r2SCAN + SOC run on MoFeAs (Pnma) finished: molybdenum orbital moment m_orb for S ∥ a = -0.005 μ_B, Mo orbital moment for magnetization along the b axis = -0.002 μ_B
r2SCAN run on amorphous Ni84Hf11Mo5 (remark: a learned potential made the glass; the density missed its lab check) finished: mean coordination by solid-angle shells = 12.028, mean bond length by solid-angle shells = 2.544 Å
r2SCAN+rVV10 with HSE06 band edges run on Mg (0001)/1L BiOI junction (remark: this method failed a lab check: a barrier's change between two contacts, against spectra) finished: n-SBH = -0.647 eV
r2SCAN shifted to the HSE06 gap run on KRhF₆ (R3̄) finished: direct absorption coefficient at 589 nm = 17 per μm